1. (CH₃)₃CNH₂ on Ir(111) with 2.5 Me-amd nm⁻² preadsorbed, 1.61 nm² cell, Me-amd: N,N'-dimethylacetamidinate: rev-vdW-DF2 (remark: this method missed its lab check on clean surfaces) binding energy to the surface (negative if bound) -1.00 eV
2. WCl₅ on the pristine bixbyite In₂O₃ (111) surface, associative (non-dissociative) adsorption at 0.56 nm⁻²: rev-vdW-DF2//r2SCAN+rVV10 (remark: not checked against measurements; the gap nearly closes, so it's sensitive to the cell and method; at best metastable, as a reacted form is lower in r2SCAN+rVV10) ΔE_ads (negative means binding) -2.71 eV
3. RuCl₂(CO)₃ adsorbed on B-precovered Ru(0001) with 23.6 B atoms per nm², surface cell area 1.02 nm²: r2SCAN+rVV10//rev-vdW-DF2 (remark: the same calculation in rev-vdW-DF2 missed its lab check on clean surfaces; the surface itself rearranges; the layer has a lower arrangement that the search missed; the search may have missed a lower arrangement of the layer) binding energy to the surface (negative if bound) -2.72 eV
4. Mo(CH₂CHCH₂)₄ adsorbed on O-precovered Mo(110) with 9.1 O atoms per nm², surface cell area 1.75 nm²: r2SCAN+rVV10//rev-vdW-DF2 (remark: the same calculation in rev-vdW-DF2 missed its lab check on clean surfaces) binding energy to the surface (negative if bound) -1.75 eV
5. Cl(ads) on tetragonal WSi₂(112) with Si termination and 7.2 N(ads) per nm² already present, surface cell area 1.24 nm²: optB88-vdW//rev-vdW-DF2 (remark: the same calculation in rev-vdW-DF2 missed its lab check on clean surfaces; the surface itself rearranges) binding energy to the surface (negative if bound) -3.84 eV, adsorption energy difference from the bare surface (positive if weaker) -0.04 eV
6. MoI₄* on Si-terminated tetragonal MoSi₂(112) with I* preadsorbed at 5.6 nm⁻², surface cell area 1.24 nm²: rev-vdW-DF2 (remark: this method missed its lab check on clean surfaces; the surface itself rearranges; an adsorbed state may be short-lived; the search may have missed a lower arrangement of the layer) binding energy to the surface (negative if bound) -0.53 eV
7. Cu(Me-amd) adsorbed on Al-terminated θ-CuAl2(001) precovered with 2.7 CH3CH(CH2)CH3 per nm², 1.46 nm² cell, Me-amd: N,N'-dimethylacetamidinate: rev-vdW-DF2 (remark: this method missed its lab check on clean surfaces; the surface itself rearranges; the search may have missed a lower arrangement of the layer) binding energy to the surface (negative if bound) -4.41 eV
8. MgCp2 adsorbed on bare monoclinic HfO2(001), associative (non-dissociative) adsorption at 0.95 nm⁻²: RPBE-D3//r2SCAN+rVV10 (remark: not checked against measurements; partly dissociated, with a bond stretched by over 18%; the surface is metastable, as it has a lower form; a bond of the surface opens) ΔE_ads (negative means binding) -2.28 eV
9. SiH3N(CH3)2 adsorbed on Si-terminated TaSi2(10-12) precovered with 7.9 CH3O per nm², 1.53 nm² cell: rev-vdW-DF2 (remark: this method missed its lab check on clean surfaces; the surface itself rearranges; the layer rearranges into a lower form than its reference; an adsorbed state may be short-lived; it may split as it lands; the layer has a lower arrangement that the search missed; the search may have missed a lower arrangement of the layer; may include a further rebuilding of the surface) binding energy to the surface (negative if bound) -0.34 eV
10. Al(N(CH3)2)2Cl adsorbed on Al/Ru-terminated RuAl(110): RPBE//rev-vdW-DF2 (remark: the same calculation in rev-vdW-DF2 missed its lab check) binding energy to the surface (negative if bound) -1.13 eV, formation energy relative to Al(s), CH₄(g), NH₃(g), HCl(g) and H₂(g) 2.06 eV
11. SiH₃CH₃(ads) on NbSi₂(101̄2) with Si termination and a precoverage of 13.7 Si/nm², surface cell area 1.53 nm²: RPBE//rev-vdW-DF2 (remark: the same calculation in rev-vdW-DF2 missed its lab check on clean surfaces; the layer has a lower arrangement that the search missed) binding energy to the surface (negative if bound) 0.23 eV
12. SiMe3(NHSiMe3) adsorbed on bare β-Si3N4(0001), associative (non-dissociative) adsorption at 0.67 nm⁻²: HSE06-D3//r2SCAN+rVV10 (remark: not checked against measurements; the surface is metastable, as it has a lower form; at best metastable, as a reacted form is lower in r2SCAN+rVV10) ΔE_ads (negative means binding) -2.41 eV